Simulation summary

an adlayer of PF3 on Si-terminated Mo3Si(110), 1.35 nm² cell; harmonic free energies on optB88-vdW//rev-vdW-DF2 (remark: not checked against measurements; rough, and ignores reactions); steady coverage at thermodynamic equilibrium under 10 Pa PF3 at 200 °C 2.2 per nm²; steady coverage at thermodynamic equilibrium under 10 Pa PF3 at 300 °C 0.0 per nm²; steady coverage at thermodynamic equilibrium under 10 Pa PF3 at 400 °C 0.0 per nm²
Cl_O defect in a-In-Ga-Zn-O with a cation ratio of In:Ga:Zn = 2:1:1, site: O, original coordination: 2 Zn (1.99, 2.02 Å) + 2 In (2.15, 2.17 Å), Fermi level: CBM, reference states: ½Cl2 and ½O2; DD-PBE0 (remark: a learned potential made the glass; not checked against measurements; one site in one model); energy of formation for charge state +1 2.24 eV
pristine Cu(111), reaction BuPO3H2 → C4H10O3P* + H* (by C-H scission; BuPO3H2 = butylphosphonic acid), 1.48 nm² periodic slab, gas held at 10 Pa; transition-state theory on optB88-vdW//r²SCAN+rVV10 (remark: r2SCAN+rVV10 missed its lab check on sticking probabilities; with estimated vibrations); log10 of the surface reaction rate constant relative to the adsorbed state, k in s⁻¹, T = 250 °C -1.9
amorphous phase of InGaZnO4 (270 K/ps quench), Zn atom (bonded to 4 O; 3.75 Å from the defect) at an O vacancy holding two H (charge +2; as one H on metal and a hydroxyl; the missing O was bonded to 2 In and 1 Ga; nearest metals Ga at 1.8 Å, In at 2.4 Å, Zn at 2.9 Å, In at 3.0 Å and In at 3.7 Å); HSE06 on r²SCAN geometries (remark: such values missed their lab check; a learned potential made the glass); C_Q(⁶⁷Zn) -12.9 MHz
single Ni adatom at a B-type step on Ni(111); r²SCAN+rVV10; adsorption energy difference between the foot of the step and the terrace (step minus terrace, negative if the step is favored) -0.870 eV
SiH3Cl/Co(0001), clean surface, coverage 1.19 per nm², reacted: split into SiH2Cl (on Co) and H (on Co), 1 Si-H bond opened; RPBE; shortest Si-Co bond length between adsorbate and surface 2.25 angstrom
[Cu(H2O)4]⁺(aq) + C2H3O2⁻(aq) ⇌ [Cu(C2H3O2)(H2O)](aq) + 3 H2O, ligand, in any protonation state: acetate; r²SCAN-D4/SMD//B3LYP-D4 with 12 explicit outer waters (remark: the same calculation in ωB97M-V/SMD missed its lab check; the method's mean absolute error on like measurements is 1.9 log units); decadic logarithm of the complexation constant at 25 °C 3.2
amorphous In-Ga-Zn oxide (In:Ga:Zn = 1:4:1), O atom (neighbours Ga at 1.86 Å (which has 4 O), Ga at 1.88 Å (4 O), Zn at 1.99 Å (3 O); 2.93 Å from the defect) at an O vacancy holding one H (charge +1; as H on metal; the missing O was bonded to 1 In and 2 Ga; nearest metals Zn at 2.0 Å, In at 2.3 Å, Ga at 2.7 Å, Ga at 3.1 Å and Ga at 3.4 Å); HSE06 ΔSCF on r²SCAN geometries (remark: not checked against measurements; a learned potential made the glass; includes a lasting rearrangement of the glass; without the cell's charged background, about 0.2 eV higher per unit of positive charge); core-electron binding energy shift ΔCEBE of O 1s from the O mean in the defect-free film 0.34 eV
gaseous Co(NMe2)⁺, quartet, cation of: (dimethylamido)cobalt; B2GP-PLYP-D3(BJ)//ωB97X-D3(BJ) (remark: the doublet is spin-contaminated, so the true gap may differ much); electronic energy of the doublet relative to the quartet 0.29 eV
amorphous Si3N4 with 4.3 NH2 and 4.3 NH per nm², reaction [C6H4N3]* + Ru(tmm)(CO)3 → [C6H4N3]Ru(tmm)(CO)2* + CO (Ru(tmm)(CO)3 = tricarbonyl(trimethylenemethane)ruthenium) at a full inhibitor layer of benzotriazole (bound by benzotriazole + NH2* → C6H4N3* + NH3; 3.4 per nm²), less one molecule per cell,, 1.16 nm² cell, gas at 10 Pa; transition-state theory on ωB97M-V//r²SCAN+rVV10 (remark: not checked against measurements; from a constrained structure, not a true saddle; its edge-sharing tetrahedra may be unusually reactive; one patch of a glass that a learned potential made; the slab has a lower form; with estimated vibrations); log10(r_net / s⁻¹) per site at 150 °C, competing reactions neglected -13.1; log10(r_net / s⁻¹) per site at 250 °C, competing reactions neglected -10.7; log10(r_net / s⁻¹) per site at 350 °C, competing reactions neglected -9.0
hydrogen interstitial defect in amorphous In-Ga-Zn oxide of metal composition In:Ga:Zn = 3:1:1, 168-atom model no. 3, E_F = E_CBM, chemical potential from ½H2; HSE06 (relaxed in HSE06) (remark: a learned potential made the glass; the activation energy is too high, to judge by measurements; corrected for the glass's own relaxation); ΔE_f(min) + ΔE_m(long-range) for charge state +1 0.12 eV
B in place of one Ta atom 0.8 Å below the Si-terminated TaSi2(10-12) surface, B relaxes off the site; rev-vdW-DF2 (remark: this method missed its lab check on pure metals; a host atom moved far off its site; metastable, as the impurity lies lower away from the site; reference state: metastable, as the impurity lies lower away from the site); solute segregation energy (zero at the corresponding site 4.2 Å deep, negative where this site is more stable) -1.63 eV
ruthenium monoaluminide (space group Pm-3m), step along [010] on the Al-terminated (100) surface, unreconstructed single-layer step, vicinal (501) surface, terrace width 14.9 Å, most stable edge termination in PBEsol at mid-range chemical potentials, lowest-coordinated atom 6-fold Al, excess of 0.5 Al atoms per period relative to bulk plus terraces; r²SCAN+rVV10 on rescaled PBEsol geometries (remark: such dipoles came out smaller than the few measured ones); step dipole moment per repeat unit (positive when it reduces the work function) -0.518 D
amorphous Ga-Zn-O with Ga:Zn = 5:1, O atom (neighbours Ga at 1.90 Å (which has 4 O), Ga at 1.90 Å (5 O), Ga at 2.12 Å (5 O), Zn at 2.14 Å (4 O); 3.09 Å from the defect) at an O vacancy (charge +2; the missing O was bonded to 3 Ga and 1 Zn; nearest metals Ga at 2.1 Å, Ga at 2.3 Å, Ga at 2.8 Å, Zn at 2.9 Å and Ga at 3.1 Å); HSE06 ΔSCF on r²SCAN geometries (remark: not checked against measurements; a learned potential made the glass; includes a lasting rearrangement of the glass; without the cell's charged background, about 0.2 eV higher per unit of positive charge); core-electron binding energy shift ΔCEBE of O 1s from the O mean in the defect-free film 0.35 eV
elemental silicon (space group Fd-3m), Au substituting for Si at the Lomer dislocation, Burgers vector 1/2⟨110⟩, line along ⟨110⟩, glide plane (001), core structure: 5/7 ring, one defect per 15.4 Å of line; r2SCAN meta-GGA (remark: the crystal between the cell's cores is strongly sheared); nearest-neighbour distance of Au in the bulk, charge state 0 2.42 angstrom; q_Löwdin(Au), bulk, defect charge 0 0.69 e; Hirshfeld magnetic moment of Au in the bulk in charge state 0 0.56 Bohr magnetons; defect-induced volume change upon relaxation in the bulk, charge 0 3.2 Å3
bare TiN(100), reaction C2H3O2* + H2O → AcOH + OH* at a full inhibitor layer of acetic acid (bound by AcOH → C2H3O2* + ½ H2; 5.6 per nm²), 1.78 nm² cell, gas at 10 Pa; transition-state theory on r²SCAN+rVV10 (remark: this method missed its lab check on layers' densities and losses; a higher saddle may lie on the way; the saddle may be that of another motion; the top comes before the co-reactant splits); log10(r_net / s⁻¹) per site at 150 °C, competing reactions neglected -11.3; log10(r_net / s⁻¹) per site at 250 °C, competing reactions neglected -7.9; log10(r_net / s⁻¹) per site at 350 °C, competing reactions neglected -5.7; log10(r_net / s⁻¹) per site at 450 °C, competing reactions neglected -4.1
amorphous SiO2 surface bearing 4.1 OH groups per nm², reaction [C4H7O2]* + Ru(tmm)(CO)3 → [C4H7O2]Ru(tmm)(CO)2* + CO (Ru(tmm)(CO)3 = tricarbonyl(trimethylenemethane)ruthenium) at a full inhibitor layer of butanoic acid (bound by nPrCOOH + OH* → C4H7O2* + H2O; 3.4 per nm²), 1.45 nm² periodic slab, gas held at 10 Pa; transition-state theory on HSE06-D3(BJ)//r²SCAN+rVV10 (remark: not checked against measurements; an unconfirmed saddle; one patch of a glass that a learned potential made; the slab has a lower form; with estimated vibrations); log10 of the surface reaction rate constant relative to the adsorbed state, k in s⁻¹, T = 250 °C -6.9
bixbyite In2O3 (space group Ia-3), interstitial O, charge -2, atom: O with 4 In at 2.14 to 2.21 Å and 6 O at 2.56 to 2.61 Å, part of the defect; r²SCAN ΔSCF (remark: such values missed their lab check); O 1s BE shift vs. pristine crystal -2.16 eV; O 1s BE shift due to initial-state effects, relative to the perfect lattice -2.24 eV; ΔE_B(O 1s) due to final-state effects (vs. the pristine host) 0.08 eV
pair of neutral Sn and Bi atoms in vacuum, collision: head-on, energy: CM frame, electronic state: lowest found; scalar-relativistic PBE0 (remark: not checked against measurements; lacks spin-orbit coupling, which matters here); turning-point distance for a collision energy of 1 eV 2.099 angstrom; turning-point distance for a collision energy of 3 eV 2.003 angstrom; turning-point distance for a collision energy of 10 eV 1.812 angstrom; turning-point distance for a collision energy of 30 eV 1.577 angstrom; turning-point distance for a collision energy of 100 eV 1.294 angstrom
bare Ru(0001) surface, surface Ru atom (bonded to 9 Ru, and to Ga and Cl of the adsorbate; 0.1 Å above the adsorbate-free surface's top heavy atom; one of 3 alike) beside intact adsorbed GaCl3, coverage 0.99 × 10¹⁴ cm⁻²; RPBE ΔSCF on r²SCAN+rVV10 geometries (remark: its lab check passed, but had no case like this; at best metastable, as a reacted form is lower); Ru 3d5/2 core-electron binding energy (CEBE) from E_F on a scale anchored to one measured line 279.67 eV; Ru 3d5/2 binding energy shift relative to the substrate peak -0.32 eV
gas-phase dissociative ionization e⁻ + Al(OMe)3 → Al(OMe)2 + OCH3⁺ (rearranged) + 2 e⁻; r²SCAN-D4//ωB97X-D3(BJ) (remark: not checked against measurements); thermochemical threshold at 0 K 12.02 eV
amorphous phase of ZrO2, reaction Zr-O + NH3 → Zr-NH2 + H-O of one molecule with one Zr-O bond, single typical site: bond length 2.02 Å, Zr under attack with 7 O neighbors, departing O with 3 Zr neighbors and angles to the bond of 107° and 145°; r²SCAN+rVV10 (remark: a learned potential made the glass; other bonds change too; the attacked bond doesn't fully break); ZPE correction to the reaction energy (from the gas-phase molecule and pristine glass) 0.16 eV
gaseous RuO2, name: ruthenium dioxide; binary-encounter-Bethe (BEB) theory on Hartree-Fock orbitals with an ωB97M-V threshold (remark: not checked against measurements; its ionization threshold is unsure; Hartree-Fock's electronic state may differ from DFT's); total cross section for ionization by electron impact at 12 eV 0.123 Å²; total cross section for ionization by electron impact at 15 eV 0.669 Å²; total cross section for ionization by electron impact at 20 eV 2.09 Å²; total cross section for ionization by electron impact at 30 eV 4.29 Å²; total cross section for ionization by electron impact at 50 eV 6.31 Å²; total cross section for ionization by electron impact at 70 eV 6.99 Å²
aqueous oxidation of the Si-Si bond of Si(OH)-Si across the dimer of a nine-atom cage cut from Si(100) and capped with H (a cluster model of silicon) by peracetic acid, 3 extra explicit H2O, [etchant] = 1 M, multistep oxidation pathway; ωB97M-V/C-PCM//B3LYP-D4 (remark: this method missed its lab check); ΔG_RC relative to isolated reactants (T = 25 °C) 23.4 kJ/mol; ΔG_IM relative to the sum of the isolated reactants (adduct intermediate, T = 25 °C) 80.7 kJ/mol; G(TS2) − G(separated reactants) at 25 °C (TS2: Si–O formation, Si–Si and O–O cleavage) 86.0 kJ/mol; Gibbs free energy of the product complex relative to the separated reactants at 25 °C -493.2 kJ/mol